According to GGA-PBEsol, a 4-atom Au cluster on bare Si(100), with buckled dimers (p(2×2)) (lowest form found, unreacted with the surface) (remark: the same calculation in r2SCAN+rVV10 missed its lab check; rests on an intact structure that is metastable against reacting with the surface) has a formation energy per atom relative to the bulk metal of 0.04 eV, a binding energy per atom relative to free atoms (positive = bound) of 3.69 eV and a fragmentation energy, N → 2 + 2 atoms, both fragments adsorbed of 0.17 eV.
At the ωB97M-V/SMD//B3LYP-D4 level, Si–Ge bond oxidation by aqueous H2O2/HF in the SiH2(GeH3)-GeH3 cluster model of SiGe (3 additional explicit water molecules, 1 M preassociated etchant, single-step oxidation) (remark: this method missed its lab check; the change with temperature is unreliable; ωB97M-V's barriers for Ge and SiGe are far above those from measured etch rates) shows an overall free-energy barrier ΔG‡ (80 °C, largest climb from the reactants or any earlier minimum) of 142.7 kJ mol⁻¹ and a decadic logarithm of the Eyring–Polanyi rate per bond in s⁻¹ at 80 °C with the pre-formed etchant complex at 1 mol dm⁻³ of -8.2.
According to r²SCAN on r²SCAN+rVV10 geometries, a surface Si atom (bonded to 4 Ni and Si, and to C of the adsorbate; 0.2 Å above the adsorbate-free surface's top heavy atom) beside reacted Pt(MeCp)Me3 (split into C8H13Pt (on Si) and CH3 (on Si)) on NiSi(010) (clean surface, Pnma indexing, b = shortest axis) (surface coverage 0.89 nm⁻²) (remark: the thin slab distorts; the surface is metastable, as it has a lower form; other products may be lower) has a Bader effective charge of silicon in the ground state of 0.94 e and a final-state partial charge on Si from Bader analysis, including the charge of the core hole of -0.01 e.
According to HSE06, substitutional Ni on the Ga site (Ni_Ga) in hexagonal gallium nitride (charge 0, spin 3/2, about C3v symmetry, nucleus: Ga with 4 N at 1.95 Å, 5.51 Å from the atom with the most spin, mean of 3 alike) has a ⁶⁹Ga quadrupole coupling constant of 2.10 MHz, an asymmetry parameter η of 0.03 and a spin-up minus spin-down electron count in the atom's Voronoi cell of 0.000 electrons.
According to r²SCAN+rVV10, the surface obtained from bare amorphous InGaZnO4 by removing 3.4 O per nm² and filling the vacated sites with S (in-plane supercell area: 1.16 nm2) (remark: one patch of a glass that a learned potential made) has a vacuum level shift relative to the unmodified surface, referenced to the electrostatic potential deep in the slab of 0.14 eV.
According to r²SCAN, an O atom (bonded to 4 Ga; 2.77 Å from the defect) at an O vacancy holding one H (charge -1; as H on metal; the missing O was bonded to 3 Ga; nearest metals Ga at 1.6 Å, Ga at 1.6 Å, Ga at 2.1 Å, Ga at 3.3 Å and Ga at 3.4 Å) in Ga2O3 (amorphous) (remark: not checked against measurements; a learned potential made the glass; metals trap two of the electrons, and in HSE06 such forms are almost never as stable as charge +1; without the cell's charged background, about 0.2 eV higher per unit of positive charge; with the core hole its sign may differ) has an initial-state oxygen 1s core-electron binding energy minus its mean value in the film without defects of 0.09 eV and an initial-state chemical shift of the O 1s XPS binding energy from the same atom's defect-free value of -0.21 eV.
According to r²SCAN, a Zn atom (bonded to 4 O; 3.71 Å from the defect) at an O vacancy holding one H (charge +1; as H on metal; the missing O was bonded to 3 In and 1 Zn; nearest metals Zn at 1.8 Å, In at 2.2 Å, In at 2.3 Å, In at 2.5 Å and In at 3.6 Å) in amorphous InGaZnO_x (In/Ga/Zn molar ratio 5/1/3) (remark: not checked against measurements; a learned potential made the glass; without the cell's charged background, about 0.2 eV higher per unit of positive charge; with the core hole its sign may differ) has an initial-state zinc 1s core-electron binding energy minus its mean value in the film without defects of 0.33 eV and an initial-state chemical shift of the Zn 1s XPS binding energy from the same atom's defect-free value of 0.23 eV.
At the r²SCAN+rVV10 level, the reaction Si-N + HBr → Si-Br + H-N of one molecule with one Si-N bond in amorphous phase of Si2N2O (single site selected for low ETS, d(Si–N) = 1.72 Å, attacked Si bonded to 1 O + 3 N, leaving N to 3 Si, ∠Si–N–Si = 87° and 122° from this bond) (remark: a learned potential made the glass; the attacked bond doesn't fully break) shows a ZPVE contribution to the reaction energy ΔEr (w.r.t. the gas-phase reactant and guest-free glass) of 0.16 eV.
At the r²SCAN+rVV10 level, Ti-alloyed polar Pca2₁ ZrO2 with Ti on 6.25% of cation sites (biaxially strained (+2%) (001) film, one Zr30Ti2O64 special quasi-random supercell, monodomain state, direction 1 the long axis and direction 3 the polar axis, with P measured from fluorite) (remark: not checked against measurements) shows a second-order elastic constant C11 of 213 GPa, a second-order elastic constant C22 of 351 GPa, a second-order elastic constant C33 of 346 GPa, a second-order elastic constant C23 of 109 GPa, a second-order elastic constant C13 of 61 GPa and a second-order elastic constant C12 of 59 GPa.
At the RPBE//rev-vdW-DF2 level, the surface reaction COOH_ads → CO2_ads + H_ads on single-crystal Mo(321) shows a forward activation barrier from the adsorbed reactant of 0.83 eV.
According to GGA-PBEsol, interstitial O at the coincidence interface of RuAl(110) with Si-terminated 3C-SiC(111) (area per solute 1.64 nm², supercell with 13:20 surface cells, rotation angle 16.1°, in-plane strains in SiC of 0.8% and -1.3%) (remark: the same calculation in r2SCAN missed its lab check; an idealized interface, with no sites tried inside the SiC; includes a transfer of charge that parted faces wouldn't have) has a Rice-Wang change in work of separation per solute atom, solute on the SiC fracture surface (negative if embrittling) of -0.96 eV.
According to LAK on r²SCAN geometries, an In atom (bonded to 6 O; 3.84 Å from the defect) at an O vacancy (charge 0; the missing O was bonded to 3 In; nearest metals In at 1.9 Å, In at 2.4 Å, In at 3.1 Å, In at 3.7 Å and In at 3.8 Å) in In2O3 (amorphous) (remark: such values missed their lab check, which had only other elements; a learned potential made the glass; the structure isn't a minimum in HSE06; it may ionize in a larger cell; includes a lasting rearrangement of the glass) has a quadrupole coupling constant C_Q of ¹¹⁵In of 60 MHz.
At the ωB97M(2)//PBE0-D3(BJ) level, the gas-phase reaction Nb(OEt)5 + HF → NbF(OEt)4 + EtOH (remark: not checked against measurements; the reactants first form a complex; a lower saddle may have been missed; the barrier from the reactants' complex may be much higher) shows a single-step enthalpy of the transition state relative to separated reactants at 298 K of -32.2 kJ mol⁻¹.
According to LAK on r²SCAN geometries, a Zn atom (bonded to 4 O at 1.91 to 2.09 Å) in amorphous InGaZnO_x (In/Ga/Zn molar ratio 1/1/2) (no defects, quench #3) (remark: such values missed their lab check; a learned potential made the glass) has a C_Q (e²qQ/h) of ⁶⁷Zn of -22.9 MHz.
At the PBE0-D3(BJ)//ωB97X-D3(BJ) level, the gas-phase dissociative ionization e⁻ + Si(tBu)Cl2 → SiCl2 + tBu⁺ + 2 e⁻ (remark: not checked against measurements) shows an Eth (thermochemical, 0 K) of 8.49 eV.
According to ωB97M-V/C-PCM//B3LYP-D4 with no outer waters, the reaction of the [Cu(H2O)4]⁺ cation with the C4H5NO4²⁻ dianion in water to produce [Cu(C4H5NO4)(H2O)]⁻ plus 3 H2O (ligand, in any protonation state: iminodiacetate) (remark: the same calculation in ωB97M-V/SMD missed its lab check) has a log₁₀ K_bind (25 °C) of 16.1.
At the LC-ωPBE-D3(BJ)/SMD//B3LYP-D4 with no outer waters and a literature proton hydration energy level, the dissociation of aqueous [SeO(OH)2] into H⁺ and [SeO2(OH)]⁻ (remark: the same calculation in ωB97M-V/SMD missed its lab check; the method's mean absolute error on like measurements is 4.1 log units) shows an acid ionization constant (pK_a) at 25 °C of 6.1.
At the scalar-relativistic PBE0 level, a pair of neutral Be and Si atoms in vacuum (vs. Ecm, classical scattering on the repulsive part of V(r), lowest state found) (remark: not checked against measurements) shows a diffusion cross-section Q⁽¹⁾ at E = 100 eV of 1.58 Å², a diffusion cross-section Q⁽¹⁾ at E = 300 eV of 0.756 Å², a diffusion cross-section Q⁽¹⁾ at E = 1000 eV of 0.285 Å² and a diffusion cross-section Q⁽¹⁾ at E = 3000 eV of 0.0900 Å².
At the RPBE//rev-vdW-DF2 level, the reaction Rh(Cp)* + H* → Rh* + CpH* on Rh(211) (remark: this method puts whole depositions too far uphill) shows a ΔE of reaction with adsorbates at infinite separation of 0.30 eV.
According to rev-vdW-DF2, adsorbed SiHOC(CF3)(CHC(CF3)(O)) on Cu(111) has a closest O(ads)–Cu(surf) contact of 2.11 angstrom, a closest C(ads)–Cu(surf) contact of 2.08 angstrom, a closest Si(ads)–Cu(surf) contact of 2.27 angstrom, a longest oxygen-carbon bond length in the adsorbate of 1.42 angstrom, a length of the longest C-C bond within the adsorbed species of 1.53 angstrom and an O–Si bond distance in the adsorbate of 1.66 angstrom.
At the r²SCAN level, Mo replacing W at the (112)[1-10] STGB in C11b WSi2 (0.82 nm² per solute atom) (remark: not checked against measurements) shows an E_seg,min (from a substitutional site in bulk WSi2, negative if bound) of -0.01 eV.
According to PBEsol ΔSCF on r²SCAN+rVV10 geometries, an In atom (bonded to 3 C, and to O of the surface) of intact adsorbed InMe3 on bare, unpassivated (-111) surface of the monoclinic polymorph of HfO2 (surface coverage 0.76 nm⁻²) (remark: its lab check passed, but had no case like this; its calibration, in a metal, may not carry over) has an EB(In 3d5/2) (adsorbate-free surface E_vac = 0, calibrated to one experimental line) of 449.09 eV.
According to LAK + Boltzmann transport with a constant mean free path, As1 Sb3 Zr5 (P63/mcm, no. 193) (at the r2SCAN equilibrium geometry) (remark: not checked against measurements) has a transverse Lorentz-force magnetoresistance Δρ/ρ (mean over three axes, B × MFP = 100 T nm) of 4.6 %, a transverse Lorentz-force magnetoresistance Δρ/ρ (mean over three axes, B × MFP = 1000 T nm) of 98 %, a longitudinal orbital magnetoresistance Δρ/ρ at Bℓ = 100 T nm, averaged over three axes of 2.8 % and a longitudinal orbital magnetoresistance Δρ/ρ at Bℓ = 1000 T nm, averaged over three axes of 34 %.
At the HSE06 (partly with r²SCAN force constants) + T-matrix and Boltzmann transport level, substitutional Mo on the Zn site (Mo_Zn) in wurtzite zinc oxide (P63mc, no. 186) (defects of charge +4 at 1×10²⁰ cm⁻³, no scattering by free electrons or holes, mean over crystal directions) (remark: the same calculation in r2SCAN missed its lab check on dopants that give free carriers; the defect's scattering is probably a little low; the change in the bonds probably reaches beyond the atoms calculated; rough, as an atom is too loosely held to be harmonic) shows a κL (300 K, defect IFC perturbation only) of 18.9 W/m·K.
At the r²SCAN on HSE06 geometries level, substitutional Ge on the Hf site (Ge_Hf) in HZO (Pc, no. 7) (polar orthorhombic phase, Hf and Zr in alternate (001) planes, charge +1, spin 1/2, about C1 symmetry, nucleus: O with 2 Hf at 2.05 to 2.13 Å and 1 Zr at 2.17 Å, 4.99 Å from the atom with the most spin) (remark: in a test radical the isotropic part was over 25% off the all-electron value) shows an a_iso(¹⁷O) of -5.06 MHz and an axial component of the ¹⁷O hyperfine tensor, (A∥ − A_iso)/2 of -4.81 MHz.
According to ωB97M-V without VV10//ωB97X-D3(BJ), gaseous dmap (name: 1-dimethylamino-2-propoxyl radical) (remark: not checked against measurements) has a rotationally averaged electronic polarisability in the static limit of 12.7 Å³.
At the rev-vdW-DF2 level, N(CH3)2 adsorbed at the Al-terminated γ-TiAl(110) surface (remark: this method missed its lab check) shows a reaction energy to form it from the gases CH4, NH3 and H2 of 0.91 eV.
According to r²SCAN+rVV10, Al(CH3)3 on a clean Re(0001) slab (undissociated, 0.95 molecules/nm²) has a surface preparation energy (distortion to the adsorption geometry) of 0.23 eV, an E(adsorbate in adsorbed geometry) − E(relaxed free adsorbate) of 1.02 eV, an adsorbate-slab interaction energy, excluding deformation energies of -3.44 eV and a ΔEc,nl on adsorption (nonlocal dispersion term) of -0.63 eV.
According to ωB97M-V/SMD//B3LYP-D4, aqueous Si-N scission with HF as the etching species (Si(CH3)(OH)2-NHSiH3 cluster for SiCN) (3 additional explicit water molecules, 1 M etchant, associative mechanism) (remark: this method missed its lab check; the change with temperature is unreliable; ωB97M-V's Si-N barriers are far below those from measured etch rates) has an overall free-energy barrier ΔG‡ (80 °C, largest climb from the reactants or any earlier minimum) of 59.3 kJ mol⁻¹ and a log10 of the Eyring rate constant per bond (s⁻¹) at 80 °C and 1 M etchant of 4.1.
According to ωB97X-D3(BJ), gaseous LaCl3(NH3)⁻ (doublet, anion of: amminetrichlorolanthanum) has a zero-point energy of 1.081 eV, a lowest normal-mode frequency (harmonic) of 47 cm-1 and a maximum harmonic vibrational wavenumber of 3643 cm-1.
At the RPBE//rev-vdW-DF2 level, *CNH2 → *NH2 + *C on β-Mo2N(001) (Mo/N-terminated) shows a forward activation barrier from the adsorbed reactant of 0.56 eV.
According to PBEsol + a Boltzmann size-effect model, Heusler Cu2ScAl (no grain boundaries, completely diffuse surface scattering, orientation average) (remark: not checked against measurements; its bulk resistivity comes from a calculation that missed its lab check) has a ρ(295 K) of a square wire, w = h = 5 nm of 38.9 μΩ-cm, a ρ(295 K) of a square wire, w = h = 10 nm of 26.1 μΩ-cm, a ρ(295 K) of a square wire, w = h = 20 nm of 19.7 μΩ-cm and a ρ(295 K) of a square wire, w = h = 50 nm of 15.9 μΩ-cm.